## Zr2CO (R-3m)
DFT-PBEsol results
bulk modulus: 216 GPa

## B2PN (P-4m2)
DFT-HSE06 results
bulk modulus: 241 GPa

## ScAsO4 (I41/a)
Hartree-Fock results
bulk modulus: 180 GPa

## La6Al2CO (Fm-3m)
DFT-PBEsol results
bulk modulus: 67 GPa

## Pd7Tl (I4/mmm)
GFN1-xTB (tight binding) results
bulk modulus: 118 GPa

## Ba2AlTaO6 (Fm-3m)
MACE-MPA-0 (machine-learned potential) results
bulk modulus: 160 GPa

## Ag2HgBr2I2 (P1)
GFN1-xTB (tight binding) results
bulk modulus: 12 GPa

## In8P4As3Sb (P3m1)
PET-MAD-S 1.6+D3(BJ) (machine-learned potential) results
bulk modulus: 60 GPa